{"compound": "tetragonal calcium gold copper germanide Ca₂AuCu₃Ge₄", "space_group": "P4̄m2", "method": "DFT-HSE06", "D(E) averaged from about 0.4 eV below to about 0.4 eV above E_F [states/eV per atom]": 0.314}
{"compound": "monoclinic intermetallic HfZn₃AlGa₂", "space_group": "C2/m", "method": "HSEsol", "D(E) averaged from about 0.4 eV below to about 0.4 eV above E_F [states/eV per atom]": 0.231, "polycrystalline shear modulus in the Voigt-Reuss-Hill approximation [GPa]": 56.84, "E_Hill [GPa]": 140.8, "formation energy referenced to the R3̄m phases of HfZn₃Ga₃ and HfZn₃Al₃ [meV/atom]": -5.418, "ν_VRH": 0.239, "polycrystalline longitudinal sound velocity [km s⁻¹]": 4.769}